Computed values

According to HSE06, Ge on Al's site next to Zr on Al's site in wurtzite AlN (P63mc) (charge -1, spin 1/2, about Cs symmetry, nucleus: Al with 4 N at 1.88 to 1.90 Å, 5.3 Å from the atom with the most spin, mean of 2 alike) (remark: the isotropic part lacks core polarization) has an isotropic ²⁷Al hyperfine coupling a of 8.49 MHz and an axial ²⁷Al hyperfine coupling b (A∥ = a + 2b) of 0.59 MHz. At the DD-PBE0 on HSE06 geometries level, La on Al's site next to interstitial O in alpha-Al2O3 (R-3c) (charge +2, spin 1, about C1 symmetry, nucleus: Al with 5 O at 1.78 to 2.02 Å, 2.26 Å from the atom with the most spin) (remark: the isotropic part lacks core polarization) shows an isotropic ²⁷Al hyperfine coupling a of -11.2 MHz and an axial ²⁷Al hyperfine coupling b (A∥ = a + 2b) of 0.27 MHz.